| Formula | Symmetry | Case | Theory | Remark | Lattice thermal conductivity at 300 K (isotopically pure) [W/(m K)] |
|---|---|---|---|---|---|
| 4H-SiC | P6_3mc | 4H, isotropic average | r2SCAN + Boltzmann transport (3- and 4-phonon scattering) | not checked against measurements | 483 |